r2SCAN+rVV10 gives the (100) surface of LaGeS3 (P21/c) a surface energy γ of 0.56 J/m2.